First-principles data

| compound | method | theoretical least direct gap [eV] | theoretical band gap with spin-orbit coupling [eV] | theoretical least direct gap with spin-orbit coupling [eV] | experiment |
|---|---|---|---|---|---|
| fülöppite Pb3Sb8S15 | hybrid DFT (HSE06) | 2.26 | 2.12 | 2.12 | band gap = 1.6 eV (fülöppite) |